Simulation summary

According to rev-vdW-DF2, solid Rh(C6H10O)(C5H5) (C6H10O has SMILES C=CCOCC=C) (molecular crystal, space group P21/c, Z = 4 in the primitive cell, hypothetical structure based on the Co analogue) has an average rhodium–carbon bond length of 2.198 Å, a shortest intermolecular C···H distance of 2.56 Å, a shortest intermolecular O···H distance of 2.46 Å, a closest intermolecular H···H contact of 2.21 Å and a shortest intermolecular Rh···C distance of 4.01 Å.
According to DFT (r2SCAN), interstitial Si in α-quartz SiO2 (P3221) (charge +4, atom: O with 3 Si at 1.73 to 1.80 Å, 1.8 Å from the defect) has an O Bader charge q (ground state) of -1.65 e and a shift in the QTAIM atomic charge of O from its value in the defect-free crystal of -0.03 e.